With r2SCAN+D3(BJ), we obtain for Se3Te2 in #9 a directionally averaged hole effective mass (harmonic mean) of 0.850 m0.